First-principles data

compound & system & method & remark & E$_f$/atom, referenced to the bulk metal [eV] & E$_b$/n relative to isolated gas-phase atoms (positive = bound) [eV] \\
\hline
Ru 6-mer on Si(111) with a complete CH$_3$ termination of one CH$_3$ on every top Si atom & putative global minimum, unreacted with the surface & rev-vdW-DF2 & the same calculation in r2SCAN+rVV10 missed its lab check & 3.12 & 4.04 \\